Calculated properties

tetragonal Bi$_{3}$Y$_{4}$Te (space group I4/mmm)
functional: DFT-r2SCAN
computed band-gap energy: 0.00 eV

M-type LuTaO4 (space group C2/c), temperature: 300, mass of: Ta, mass: 92.9
functional: Boltzmann equation in r2SCAN, with Ta's mass set to 92.9
directionally averaged κ$_{L}$ at room temperature from the r2SCAN phonon BTE with one element's mass altered: 5.74 W m⁻¹ K⁻¹
phonon thermal conductivity κ$_{ph}$ in the highest-κ direction at room temperature, from the Boltzmann equation with r2SCAN and a modified mass for one element: 6.49 W m⁻¹ K⁻¹
κ$_{lat}$ along the lowest-conductivity axis (T = 300 K, BTE, r²SCAN, mass of one atomic species changed): 4.53 W m⁻¹ K⁻¹
ratio of maximum to minimum directional lattice thermal conductivity at room temperature from the Boltzmann transport equation with r2SCAN and an altered atomic mass for one element: 1.43
direction-averaged κ$_{L}$ at room temperature without isotope scattering (r2SCAN phonon BTE, modified atomic mass for one element): 5.74 W m⁻¹ K⁻¹
mean fractional linewidth ⟨Γ/ω⟩ at room temperature from the phonon BTE (r2SCAN, one element assigned a different mass): 2.20 %

tetragonal ordered Cd$_{0.2}$Zn$_{0.8}$Se (space group I$\bar{4}$)
functional: r2SCAN+rVV10
net spin moment: 0.00 μB/atom

(1 0 1) paraelectric Ta$_{2}$Bi$_{2}$SrO$_{9}$ surface (space group I4/mmm)
functional: DFT-r2SCAN
E$_{surf}$: 1.02 J m-2

9R-RuBaO$_{3}$ (space group R$\bar{3}$m)
functional: time-dependent LDA
TDDFT principal electron energy-loss peak position: 27.5 eV

monoclinic Er$_{2}$O$_{2}$Te (space group C2/c)
functional: DFT-r2SCAN
crystal density: 8.74 g/cm³
energy above the convex hull of competing phases: -107 meV atom⁻¹

Y2FeSbO7 (space group Imma)
functional: DFT-r2SCAN
modulus of rigidity (G): 101 GPa
Young's modulus of elasticity: 256 GPa

(21$\bar{3}$4) rhombohedral SnInTe$_{2}$ surface (space group R$\bar{3}$m)
functional: r2SCAN+rVV10
work function Φ: 4.42 eV

CaBr4 (space group C2/m), (101) surface
functional: DFT-r2SCAN
E$_{surf}$: 0.12 J m-2

(1 1 2) tetragonal Ga$_{5}$CoSc surface (space group P4/mmm), spin-restricted
functional: DFT-r2SCAN
work function Φ: 4.53 eV

Ca4SmO(BO3)3 (space group Cm), (130) surface
functional: DFT-r2SCAN
E$_{surf}$: 1.07 J m-2

Sr2Y3Te6 (space group C2/m), (10-1) surface
functional: r2SCAN+rVV10
E$_{surf}$: 0.52 J m-2